Si: silicon with 1 Pt and 3 H added, in charge state +1, structure 5f8b08
functional: DFT (r2SCAN)
E − E_start: -0.41 eV